Computed values

* amorphous InGaZnO4, H atom (of a hydroxyl; nearest O at 0.983 and 1.78 Å; its O has Ga at 1.88 Å (which has 4 O), Zn at 2.27 Å (5 O)) at interstitial H (charge -1; as a hydroxyl; nearest metals Zn at 2.2 Å, Ga at 2.4 Å, Ga at 2.6 Å, In at 2.7 Å and Ga at 3.1 Å): HSE06 on r²SCAN geometries (remark: such values missed their lab check, which had only other elements; a learned potential made the glass; the structure isn't a minimum in HSE06; metals trap two of the electrons, and in HSE06 such forms are almost never as stable as charge +1; includes a lasting rearrangement of the glass) nuclear quadrupole coupling constant C_Q of ²H 0.241 MHz, quadrupolar asymmetry 0.10